According to DFT-PBE, PbCdSSe (Pmm2, orthorhombic) has an energy of formation of -0.5 eV per atom. According to PET-OMat-S (machine-learned potential), In4N3P (P3m1) has an energy of formation of 0.1 eV per atom. At the rev-vdW-DF2 level, a free-standing 2D crystal of SnSSe (ε_biax = +1.2% in plane) (remark: doubtful) shows an ionization potential of 6.3 eV. At the PBEsol+D3(BJ)-ATM level, magnesium dichloride (P42/mnm, tetragonal) shows a lowest optical phonon at the zone centre (negative if imaginary) of -26.34 cm⁻¹ and a mean electronic relative permittivity of 3.118.